r2SCAN on HSE06 geometries gives aluminum substituting for zirconium adjacent to the oxygen vacancy in m-zirconium(IV) oxide (charge 0, spin 1/2, on the O site with 3 Zr at a mean 2.09 Å, about C1 symmetry, nucleus: Zr with 7 O at 2.07 to 2.29 Å, 3.4 Å from the atom with the most spin) (remark: not checked against measurements) a quadrupolar coupling constant of ⁹¹Zr of -26.3 MHz.